First-principles data

| Formula | Symmetry | System | Method | Result |
|---|---|---|---|---|
| Hf3NbO8 | Amm2 | +2.25% biaxial strain in the (001) plane, other dimensions held | DFT-PBE | mean distance to the nearest neighbour 2.073 Å; shortest distance from O to its first shell of neighbours 2.050 Å; longest distance from O to its first shell of neighbours 2.109 Å |
| cubic Yb2Ti2O7 (ytterbium titanate) | Fd-3m | (001) plane strained biaxially by +4.5%, remaining dimensions unchanged | DFT-PBEsol | mean distance to the nearest neighbour 2.052 Å; shortest distance from Ti to its first shell of neighbours 1.984 Å; longest distance from Ti to its first shell of neighbours 2.007 Å |
| rhombohedral Au1 Lu1 S1 Se1 | R3m | lattice fixed to that of AuInSSe | DFT-PBE | mean distance to the nearest neighbour 2.663 Å; mean distance from the Lu site to its 6 nearest neighbours 2.752 Å |
| orthorhombic Cr1 O4 Re1 | Immm | +2.25% axial strain along [001] at fixed cross-section | DFT-PBE | mean distance to the nearest neighbour 1.945 Å; shortest distance from Cr to its first shell of neighbours 1.916 Å; longest distance from Cr to its first shell of neighbours 2.173 Å |
| trigonal Ga5 In1 N6 | P-3m1 | lattice fixed to that of Sc5InN6 | DFT (LDA) | mean distance to the nearest neighbour 2.216 Å; mean distance from the Ga site to its 6 nearest neighbours 2.209 Å |
| InGaS2 | - | sheet, +1% biaxial strain in its plane | DFT-PBEsol | mean distance to the nearest neighbour 2.442 Å; height between the outermost atoms 4.887 Å; shortest distance from Ga to its first shell of neighbours 2.393 Å; longest distance from Ga to its first shell of neighbours 2.608 Å |
| hexagonal Ba3 H7 Re1 | P6_3/mmc | lattice fixed to that of Ca3ReH7 | DFT-PBEsol | mean distance to the nearest neighbour 1.952 Å; mean distance from the Ba site to its first shell of neighbours 2.484 Å |
| S2 Se2 V1 W1 | - | two-dimensional crystal | DFT-PBE | mean distance to the nearest neighbour 2.425 Å; height between the outermost atoms 3.277 Å; lattice constant a 3.259 Å; lattice constant b 5.650 Å; mean distance from the V site to its 6 nearest neighbours 2.422 Å |
| Cd2AsI | R-3m | +2% biaxial strain in the (10-10) plane, other dimensions held | DFT-PBEsol | mean distance to the nearest neighbour 2.886 Å; shortest distance from I to its first shell of neighbours 3.241 Å; longest distance from I to its first shell of neighbours 3.287 Å |
| GaS | P-6m2 | +3% biaxial strain in the (0001) plane, other dimensions held | PBE+D3(BJ) | mean distance to the nearest neighbour 2.375 Å; shortest distance from Ga to its first shell of neighbours 2.374 Å; longest distance from Ga to its first shell of neighbours 2.457 Å |
| ScPb2NbO6 | Amm2 | +2% biaxial strain in the (001) plane, other dimensions held | DFT-PBEsol | mean distance to the nearest neighbour 2.036 Å; longest distance from Pb to its first shell of neighbours 2.456 Å |
| hexagonal N3 Nb1 Ta1 Ti1 | P-6m2 | +2% axial strain along [11-20] at fixed cross-section | DFT-PBE | mean distance to the nearest neighbour 2.180 Å; shortest distance from Ta to its first shell of neighbours 2.178 Å; longest distance from Ta to its first shell of neighbours 2.231 Å |